{"compound": "O interstitial near the amorphous HfO2/monolayer WSe2 interface", "system": "a-HfO2 side, 6.8 Å from interface 2, nearest neighbors 2 Hf and 1 O (q = 0), 3 Hf (q = -2)", "method": "HSE06+D3(BJ)", "remark": "one site in one model; shallow levels aren't counted; its depth differs with its charge", "stable charge across the gap of monolayer WSe2 [e]": -2}